First-principles data

Hf4 Si6 Ta5 Zr1 (P3, No. 143), under biaxial strain of +1.2% in the (0001) plane by DFT (PBEsol) => DOS within ~0.4 eV of E<sub>F</sub> 0.659 states/eV per atom, E<sub>strained</sub> − E<sub>unstrained</sub> 6.057 meV per atom, average of the two in-plane principal stresses (tension taken as positive) 4.753 GPa
ordered W<sub>0.375</sub>Mo<sub>0.625</sub>N (P-6m2, No. 187), under biaxial strain of -2.25% in the (0001) plane by DFT-LDA => DOS within ~0.4 eV of E<sub>F</sub> 0.397 states/eV per atom
TaVO4 (Pmn21) by r2SCAN meta-GGA => DOS within ~0.4 eV of E<sub>F</sub> 0.350 states/eV per atom, spin polarization P close to the Fermi level 74.38 %, largest local spin magnetic moment μ<sub>spin</sub> 1.435 μ_B
Nb5 P6 Ta1 (Imm2, No. 44), under biaxial strain of +1.2% in the (010) plane by r2SCAN meta-GGA => DOS within ~0.4 eV of E<sub>F</sub> 0.224 states/eV per atom
Hf5S6Se2Te2 (Cm), +2% uniaxial strain along [100] by r²SCAN+rVV10 (remark: doubtful) => DOS within ~0.4 eV of E<sub>F</sub> 0.091 states/eV per atom
S2 Se8 Sn4 Ti1 (P-3m1, No. 164), pressurized to 6 GPa by rev-vdW-DF2 => DOS within ~0.4 eV of E<sub>F</sub> 0.184 states/eV per atom
Fe1 Ge1 Si1 (Cmmm, No. 65) by DFT (PBEsol) => DOS within ~0.4 eV of E<sub>F</sub> 0.517 states/eV per atom, spin polarization P close to the Fermi level -29.81 %, largest local spin magnetic moment μ<sub>spin</sub> 1.054 μ_B
pyrite-type NiS2 (Pa-3), +1% biaxial strain in the (001) plane by DFT (PBEsol) => DOS within ~0.4 eV of E<sub>F</sub> 0.700 states/eV per atom, E<sub>strained</sub> − E<sub>unstrained</sub> 1.447 meV per atom, average of the two in-plane principal stresses (tension taken as positive) 1.736 GPa